Calculated properties

According to r2SCAN, BeB2CN4 in I-42m has a net magnetic moment of 0.0 μB/atom.